Computed values

ZnFe2(PO4)2 in C2/c was studied in r2SCAN+U shifted to the HSE06 gap, where its direct absorption onset at α = 1 μm⁻¹ equals 3.96 eV, its theoretical absorption threshold measured from the band-gap energy equals 0.69 eV, its direct absorption onset at α = 10 μm⁻¹ equals 6.06 eV, its direct absorption coefficient at 589 nm equals 0.00 per μm and its maximum theoretical PV efficiency for a 0.5-micrometer-thick absorber (direct absorption only) equals 0.2 %.